Within HSE06 on r²SCAN geometries, BAs in F-43m (in shear on (111) along [1-10], other stresses relaxed) (remark: on a coarse k-mesh that may miss the band edges) is found to have a band gap at the r2SCAN maximum stress of 0.00 eV.